Relaxed structures from a DFT study of Zn on Al's site at the P core of the 30° Shockley partial in AlP (F-43m)

They can include metastable forms and reference structures, such as a clean host or a free molecule. Learned potentials proposed many of the starting structures, and made any amorphous part.

The defect in the dipole's cell (Al287P288Zn, charge -1), relaxed in r2SCAN:
576
Lattice="20.7067 -18.9869 0.9243 19.6401 18.9869 -0.847 0 0 15.4947" pbc="T T T"
P 12.069 9.072 -0.366
Al 14.311 9.854 -0.255
Al 27.748 9.882 -0.303
P 16.598 5.914 -0.203
P 23.325 5.918 -0.163
Al 18.832 6.699 -0.167
Al 25.545 6.718 -0.21
P 18.816 9.071 -0.184
P 25.524 9.077 -0.222
Al 21.052 9.862 -0.175
P 14.34 12.241 -0.237
Al 16.591 13.02 -0.16
Al 23.296 13.029 -0.168
P 21.167 2.755 -0.084
Al 23.382 3.552 -0.097
P 21.06 12.232 -0.144
P 16.644 15.397 -0.081
P 23.319 15.394 -0.094
Al 18.897 16.202 -0.051
Al 14.663 0.389 0.009
Al 21.302 0.388 0.037
Al 12.552 -2.803 0.246
Al 25.93 -2.778 0.24
P 28.29 -6.716 0.376
Al 10.372 -6.071 0.443
P 10.4 -3.758 0.447
P 30.557 -3.493 0.388
Al 30.536 -5.902 0.468
P 8.109 -6.759 0.576
Al 5.908 -2.774 0.703
Al 32.827 -2.735 0.777
P 5.951 -0.412 0.903
Al 3.792 0.417 0.946
P 39.735 -0.408 1.01
P 32.969 -0.359 1.114
Al 37.537 0.4 1.058
P 4.077 2.778 1.168
Al 6.391 3.495 1.217
P 6.427 5.892 1.33
Al 33.31 3.632 1.414
P 33.354 5.984 1.46
Al 8.698 6.658 1.468
Al 10.937 9.873 1.547
P 9.269 -0.606 1.617
P 11.046 2.689 1.599
P 31.082 2.926 1.58
P 13.211 5.901 1.635
Al 28.877 6.777 1.613
P 28.874 9.122 1.62
Al 13.246 3.511 1.724
P 26.672 5.932 1.72
Al 15.447 6.689 1.718
P 15.447 9.071 1.692
Al 17.689 9.856 1.749
Al 24.407 9.872 1.724
P 17.807 2.761 1.821
P 24.509 2.757 1.846
Al 20.031 3.547 1.841
Al 26.716 3.568 1.794
P 19.971 5.917 1.778
Al 22.199 6.708 1.774
P 22.177 9.075 1.759
P 17.707 12.232 1.778
P 24.408 12.234 1.752
Al 19.95 13.026 1.8
P 28.999 -0.426 1.907
Al 11.384 0.381 1.935
P 19.99 15.397 1.875
Al 22.232 16.208 1.861
P 15.762 -0.403 1.98
P 22.422 -0.41 1.993
Al 17.962 0.395 1.966
Al 24.63 0.39 1.98
P 18.07 -16.215 2.112
Al 20.314 -15.414 2.082
P 20.33 -3.562 2.109
Al 15.862 -2.767 2.114
Al 22.557 -2.778 2.117
P 20.385 -13.041 2.16
Al 22.636 -12.258 2.173
Al 15.945 -12.226 2.221
P 15.945 -9.865 2.249
P 22.653 -9.882 2.2
Al 18.178 -9.081 2.202
Al 24.904 -9.111 2.248
P 18.155 -6.714 2.189
P 24.89 -6.731 2.22
Al 13.69 -5.942 2.249
Al 20.387 -5.931 2.173
P 13.659 -3.584 2.191
P 27.089 -3.569 2.205
Al 31.052 0.651 2.169
Al 27.133 -5.947 2.29
Al 9.259 -2.891 2.322
Al 29.323 -2.754 2.251
P 29.404 -9.919 2.384
Al 11.483 -9.124 2.365
P 11.484 -6.788 2.379
P 31.667 -6.709 2.43
Al 7 -5.955 2.53
Al 33.925 -5.951 2.615
P 7.013 -3.601 2.595
P 33.978 -3.567 2.693
Al 36.251 -2.788 2.79
P 2.673 -0.406 2.85
Al 7.303 0.322 2.775
Al 0.492 0.408 2.896
P 36.442 -0.416 2.983
Al 34.237 0.374 3.053
P 7.56 2.684 3.16
P 34.386 2.757 3.302
P 9.819 5.84 3.446
Al 32.24 6.775 3.416
Al 9.861 3.423 3.462
P 29.997 6.04 3.539
Al 12.057 6.666 3.549
P 12.066 9.068 3.506
Al 30.026 3.699 3.557
Al 14.313 9.851 3.618
Al 27.752 9.899 3.572
P 14.34 12.237 3.637
P 14.438 2.755 3.692
P 27.859 2.765 3.713
Al 16.661 3.544 3.743
P 16.601 5.919 3.67
P 23.328 5.921 3.712
Al 18.836 6.702 3.707
Al 25.549 6.725 3.66
P 18.82 9.076 3.689
P 25.529 9.086 3.651
Al 21.057 9.868 3.698
P 21.067 12.238 3.727
Al 16.592 13.019 3.717
Al 23.304 13.04 3.701
P 21.166 2.757 3.792
Al 23.382 3.553 3.775
P 16.647 15.396 3.8
P 23.341 15.405 3.768
Al 18.903 16.202 3.829
P 12.417 -0.427 3.935
P 19.079 -0.4 3.925
P 25.755 -0.409 3.936
Al 14.607 0.39 3.889
Al 21.294 0.389 3.917
Al 27.965 0.383 3.879
P 21.413 -16.208 4.01
Al 23.677 -15.418 4.025
Al 19.195 -2.767 4.035
Al 16.974 -15.415 4.065
P 17.041 -13.043 4.14
P 23.749 -13.042 4.109
Al 19.28 -12.249 4.106
P 19.293 -9.878 4.135
Al 21.534 -9.094 4.134
P 21.516 -6.72 4.116
Al 17.029 -5.92 4.125
Al 23.756 -5.942 4.143
P 16.975 -3.555 4.065
P 23.702 -3.568 4.073
Al 12.52 -2.783 4.113
Al 25.934 -2.775 4.111
Al 26.019 -12.288 4.173
P 26.036 -9.896 4.195
Al 14.828 -9.071 4.196
P 14.804 -6.712 4.19
P 28.296 -6.709 4.248
P 30.569 -3.47 4.241
P 12.599 -9.863 4.298
Al 28.287 -9.109 4.294
Al 10.35 -5.969 4.301
Al 30.54 -5.885 4.333
P 10.334 -3.629 4.282
P 8.112 -6.738 4.448
Al 5.938 -2.754 4.564
Al 32.863 -2.769 4.632
P 6.024 -0.388 4.678
Al 3.84 0.406 4.767
Al 31.128 0.652 4.777
P 39.75 -0.409 4.909
Al 37.551 0.397 4.948
P 33.188 -0.434 5.019
P 4.098 2.772 5.022
Al 6.407 3.49 5.088
P 6.43 5.888 5.189
Al 33.344 3.642 5.26
P 33.367 5.992 5.324
Al 8.693 6.651 5.354
Al 10.939 9.872 5.421
P 11.028 2.709 5.487
P 31.138 2.907 5.466
P 13.214 5.908 5.516
Al 28.879 6.792 5.487
P 28.873 9.14 5.501
P 9.126 -0.534 5.577
Al 13.256 3.524 5.594
Al 26.722 3.572 5.63
P 26.676 5.939 5.591
Al 15.455 6.693 5.593
Al 22.198 6.71 5.646
P 15.449 9.074 5.568
P 22.177 9.077 5.632
Al 17.693 9.859 5.623
Al 24.407 9.876 5.596
P 24.406 12.237 5.625
P 17.805 2.761 5.702
P 24.514 2.761 5.716
Al 20.029 3.547 5.717
P 19.97 5.918 5.653
P 17.715 12.235 5.652
Al 19.959 13.031 5.673
P 20.013 15.403 5.75
Al 22.262 16.214 5.731
P 29.209 -0.351 5.823
Al 11.225 0.348 5.838
Al 17.93 0.393 5.842
P 15.713 -0.396 5.864
P 22.427 -0.407 5.869
Al 24.637 0.394 5.852
P 18.075 -16.216 5.983
Al 20.319 -15.414 5.956
P 20.39 -13.041 6.034
Al 22.64 -12.254 6.047
Al 20.388 -5.928 6.045
P 20.331 -3.559 5.983
Al 15.833 -2.76 5.991
Al 22.56 -2.776 5.99
Al 15.955 -12.219 6.088
P 15.95 -9.859 6.12
P 22.659 -9.877 6.073
Al 18.182 -9.076 6.075
Al 24.91 -9.102 6.118
P 18.156 -6.71 6.061
P 24.903 -6.719 6.091
Al 13.67 -5.915 6.126
P 13.619 -3.556 6.072
P 27.122 -3.544 6.072
Al 29.361 -2.714 6.109
P 29.408 -9.929 6.25
Al 11.466 -9.061 6.239
Al 27.148 -5.929 6.159
Al 9.207 -2.753 6.207
P 11.444 -6.706 6.257
P 31.665 -6.71 6.299
Al 6.994 -5.945 6.402
Al 33.927 -5.966 6.495
P 7.004 -3.599 6.466
P 33.982 -3.584 6.574
Al 7.271 0.364 6.626
Al 36.253 -2.793 6.67
P 2.755 -0.398 6.72
Al 0.551 0.401 6.775
P 36.458 -0.419 6.886
Al 34.281 0.428 6.924
P 7.529 2.722 7.053
P 34.412 2.789 7.17
P 9.815 5.854 7.331
Al 32.244 6.782 7.269
Al 9.823 3.445 7.356
Al 30.004 3.671 7.381
P 30.009 6.014 7.404
Al 12.059 6.67 7.433
P 12.066 9.071 7.382
Al 27.751 9.914 7.449
P 16.597 5.917 7.547
Al 25.548 6.729 7.529
P 25.529 9.092 7.525
Al 14.316 9.849 7.496
P 14.344 12.235 7.516
P 14.416 2.755 7.568
P 27.837 2.792 7.582
Al 16.648 3.541 7.618
Al 23.383 3.557 7.641
P 23.327 5.924 7.584
Al 18.833 6.702 7.582
P 18.82 9.076 7.564
Al 21.057 9.87 7.572
P 21.071 12.241 7.603
Al 16.597 13.018 7.592
Al 23.31 13.044 7.578
Al 27.999 0.434 7.7
P 21.168 2.757 7.664
P 16.656 15.396 7.675
P 23.354 15.411 7.651
Al 18.915 16.2 7.702
P 12.331 -0.401 7.846
P 19.074 -0.401 7.788
P 25.802 -0.402 7.796
Al 14.546 0.388 7.783
Al 21.29 0.39 7.784
P 21.431 -16.211 7.878
Al 17.003 -15.403 7.938
Al 23.696 -15.424 7.889
P 16.967 -3.556 7.931
P 23.716 -3.561 7.942
Al 19.189 -2.767 7.905
P 17.051 -13.034 8.011
P 23.755 -13.046 7.979
Al 26.02 -12.284 8.041
Al 19.29 -12.243 7.979
P 19.299 -9.873 8.006
Al 21.539 -9.089 8.007
P 21.523 -6.715 7.987
Al 17.025 -5.92 7.994
Al 23.763 -5.937 8.013
Al 12.475 -2.756 8.005
Al 25.952 -2.774 7.974
P 26.036 -9.894 8.063
Al 14.826 -9.068 8.062
P 14.798 -6.71 8.053
P 28.295 -6.716 8.118
P 30.558 -3.486 8.114
P 12.592 -9.852 8.153
Al 28.29 -9.118 8.166
Al 10.315 -5.882 8.2
Al 30.539 -5.901 8.207
P 10.258 -3.52 8.205
P 8.103 -6.722 8.327
Al 5.959 -2.764 8.443
Al 32.838 -2.801 8.495
P 6.127 -0.398 8.58
Al 3.919 0.4 8.658
P 33.09 -0.414 8.813
P 39.776 -0.41 8.78
Al 37.577 0.401 8.826
P 4.1 2.774 8.9
Al 6.385 3.534 8.976
Al 33.369 3.651 9.123
P 6.423 5.919 9.066
Al 31.102 0.645 9.201
P 33.362 5.994 9.185
Al 8.692 6.658 9.247
P 31.126 2.93 9.329
Al 10.94 9.871 9.301
P 10.994 2.698 9.357
P 13.206 5.897 9.397
Al 28.883 6.778 9.352
P 15.446 9.069 9.445
P 28.875 9.128 9.367
Al 13.235 3.509 9.475
Al 26.705 3.584 9.509
P 19.968 5.917 9.525
P 26.674 5.945 9.463
Al 15.447 6.687 9.472
Al 22.195 6.711 9.518
P 22.176 9.078 9.506
Al 17.69 9.856 9.498
Al 24.406 9.878 9.47
P 17.714 12.233 9.528
P 24.408 12.239 9.504
Al 19.959 13.029 9.548
P 17.801 2.759 9.57
P 24.508 2.76 9.586
Al 20.025 3.547 9.586
P 20.013 15.402 9.627
Al 22.262 16.215 9.608
P 15.716 -0.402 9.722
P 22.441 -0.407 9.728
P 29.121 -0.391 9.725
Al 17.927 0.391 9.704
Al 24.653 0.395 9.711
Al 20.333 -15.415 9.827
P 20.336 -3.559 9.848
Al 11.195 0.349 9.814
P 18.087 -16.213 9.86
P 20.395 -13.042 9.907
Al 22.645 -12.255 9.919
P 22.66 -9.878 9.945
Al 18.183 -9.077 9.944
P 18.158 -6.712 9.927
Al 20.391 -5.928 9.915
P 13.614 -3.565 9.932
P 27.115 -3.551 9.948
Al 15.828 -2.765 9.858
Al 22.565 -2.776 9.858
Al 15.958 -12.22 9.957
P 15.949 -9.862 9.986
Al 24.91 -9.105 9.991
P 24.901 -6.722 9.964
Al 13.668 -5.922 9.993
Al 27.146 -5.939 10.033
Al 29.363 -2.774 10.002
P 29.408 -9.923 10.127
Al 11.465 -9.065 10.098
P 11.441 -6.709 10.111
P 31.665 -6.71 10.175
Al 6.997 -5.94 10.286
Al 9.224 -2.745 10.25
Al 33.925 -5.959 10.368
P 7.011 -3.592 10.363
P 33.971 -3.568 10.446
Al 36.249 -2.795 10.538
P 2.77 -0.397 10.588
Al 0.56 0.4 10.647
Al 7.224 0.397 10.581
P 36.409 -0.413 10.733
P 9.3 -0.508 10.816
Al 34.232 0.444 10.786
P 7.492 2.757 10.927
P 34.398 2.797 11.046
Al 32.248 6.767 11.141
P 9.807 5.841 11.214
Al 9.81 3.419 11.256
Al 29.976 3.668 11.288
P 30.008 6.006 11.276
Al 12.047 6.66 11.315
P 12.063 9.065 11.259
Al 27.75 9.897 11.319
P 14.422 2.742 11.438
P 16.595 5.913 11.422
Al 25.543 6.728 11.403
P 18.818 9.072 11.438
P 25.526 9.087 11.397
Al 14.309 9.851 11.372
Al 21.054 9.865 11.446
P 14.337 12.241 11.391
P 21.163 2.756 11.533
P 27.816 2.791 11.458
Al 16.646 3.538 11.489
Al 23.375 3.556 11.513
P 23.324 5.922 11.455
Al 18.83 6.699 11.456
P 21.066 12.235 11.478
Al 16.591 13.02 11.464
Al 23.303 13.037 11.454
P 16.644 15.4 11.547
P 23.34 15.404 11.532
P 19.084 -0.403 11.644
Al 21.294 0.388 11.642
Al 27.957 0.442 11.632
Al 18.904 16.202 11.572
P 25.777 -0.411 11.674
Al 14.612 0.377 11.673
P 21.425 -16.212 11.755
Al 17.003 -15.403 11.811
Al 23.686 -15.424 11.766
P 16.976 -3.562 11.791
P 23.71 -3.566 11.815
Al 19.195 -2.77 11.77
P 12.427 -0.431 11.753
P 17.045 -13.035 11.884
P 23.754 -13.046 11.854
Al 26.017 -12.278 11.929
Al 19.288 -12.246 11.851
P 19.296 -9.875 11.878
P 26.033 -9.889 11.94
Al 14.828 -9.079 11.931
Al 21.538 -9.092 11.88
P 14.804 -6.722 11.915
P 21.519 -6.718 11.859
Al 17.029 -5.926 11.861
Al 23.761 -5.942 11.888
Al 12.514 -2.781 11.891
Al 25.945 -2.783 11.856
P 12.597 -9.873 12.007
Al 28.286 -9.112 12.043
P 28.29 -6.712 11.994
P 30.553 -3.493 12.005
Al 10.347 -5.968 12.098
Al 30.537 -5.909 12.087
P 10.324 -3.631 12.14
P 8.108 -6.742 12.202
Al 5.939 -2.765 12.324
Al 32.831 -2.793 12.381
P 6.058 -0.4 12.498
P 39.741 -0.405 12.635
Al 3.869 0.406 12.562
P 33.057 -0.4 12.692
Al 37.533 0.402 12.693
P 4.074 2.777 12.777
Al 6.364 3.528 12.874
P 6.423 5.918 12.947
Al 33.359 3.647 13.019
P 33.356 5.99 13.066
Al 8.698 6.663 13.137
Al 31.088 0.647 13.225
P 10.972 2.655 13.227
P 31.112 2.935 13.22
Al 28.875 6.771 13.229
P 28.874 9.116 13.236
Al 10.937 9.873 13.175
Al 13.197 3.473 13.333
P 13.194 5.874 13.27
P 26.666 5.942 13.335
Al 15.433 6.674 13.343
P 15.442 9.061 13.316
Al 24.403 9.866 13.345
P 17.81 2.76 13.442
Al 26.689 3.584 13.398
P 19.97 5.916 13.399
Al 22.197 6.706 13.393
P 22.173 9.072 13.38
Al 17.685 9.85 13.37
P 17.708 12.228 13.398
P 24.399 12.225 13.378
Al 19.951 13.025 13.42
P 24.494 2.758 13.457
Al 20.031 3.547 13.461
P 19.997 15.398 13.496
Al 22.241 16.211 13.482
P 15.79 -0.411 13.594
P 22.414 -0.412 13.596
P 29.09 -0.403 13.605
Al 17.98 0.394 13.578
Al 24.616 0.392 13.584
P 18.073 -16.214 13.736
Al 20.323 -15.416 13.703
P 20.329 -3.563 13.721
Al 15.864 -2.774 13.731
Al 22.557 -2.78 13.732
Al 11.17 0.331 13.653
P 20.388 -13.043 13.781
Al 22.64 -12.259 13.794
Al 15.953 -12.224 13.836
P 22.656 -9.881 13.821
Al 18.18 -9.08 13.819
P 18.154 -6.715 13.801
P 24.896 -6.725 13.841
Al 20.387 -5.931 13.789
P 13.662 -3.595 13.804
P 27.105 -3.555 13.829
P 15.945 -9.865 13.861
Al 24.908 -9.109 13.871
Al 13.693 -5.95 13.867
Al 27.141 -5.943 13.913
Al 29.353 -2.78 13.897
P 29.404 -9.916 13.996
Al 11.483 -9.131 13.971
P 11.487 -6.797 13.98
P 31.664 -6.71 14.052
Al 9.219 -2.889 14.13
Al 6.989 -5.971 14.157
Al 33.919 -5.947 14.245
P 6.983 -3.624 14.238
P 33.959 -3.554 14.332
Al 36.237 -2.788 14.413
P 2.712 -0.401 14.466
Al 0.518 0.404 14.511
Al 7.085 0.415 14.506
P 36.378 -0.407 14.608
Al 34.184 0.432 14.724
P 9.191 -0.596 14.807
P 7.487 2.731 14.783
P 34.383 2.793 14.937
Al 32.243 6.754 15.034
Zn 9.805 3.445 15.104
P 9.809 5.855 15.076
P 29.996 6.015 15.149
Al 29.966 3.675 15.188
Al 12.025 6.666 15.175
P 14.424 2.748 15.303
P 27.804 2.785 15.326
Al 16.649 3.541 15.357
P 12.499 -0.446 15.528
P 19.094 -0.403 15.538
P 25.728 -0.412 15.533
Al 27.909 0.428 15.499
P 21.416 -16.211 15.632
Al 23.681 -15.422 15.649
Al 16.984 -15.406 15.69
P 23.75 -13.045 15.73
Al 19.281 -12.247 15.726
P 21.513 -6.721 15.735
Al 17.035 -5.929 15.742
P 16.986 -3.565 15.678
P 23.698 -3.569 15.69
Al 19.203 -2.77 15.651
P 17.038 -13.037 15.761
Al 26.018 -12.288 15.805
P 19.29 -9.876 15.754
P 26.034 -9.897 15.819
Al 14.829 -9.087 15.813
Al 21.533 -9.094 15.754
P 14.812 -6.729 15.802
Al 23.753 -5.944 15.764
P 12.602 -9.888 15.901
Al 28.288 -9.116 15.917
